DFT results

PET-OMat-S (machine-learned potential) run on VWPt6 in P-6m2 finished: lowest optical phonon at the zone centre (negative if imaginary) = 60.17 cm⁻¹
PBEsol run on Ga7PAs4Sb2 in R3m finished: lowest optical phonon at the zone centre (negative if imaginary) = 29.77 cm⁻¹, mean lattice thermal conductivity at 300 K = 16.80 W/(m K), lattice thermal conductivity across the c axis at 300 K = 19.10 W/(m K), lattice thermal conductivity along the c axis at 300 K = 12.21 W/(m K), mean lattice thermal conductivity at 300 K with a single isotope of each element = 17.11 W/(m K)